Calculated properties

| compound | space group | system | functional | local magnetic moment on Ni [μB] | local magnetic moment on H [μB] |
|---|---|---|---|---|---|
| cubic Cu (copper) | #225 | Ni_Cu + H_i defect complex, supercell of 108 sites, pair distance 1.64 Å, 4 shared host neighbours, H with 5 neighbouring Cu | r2SCAN | 0.00 | 0.00 |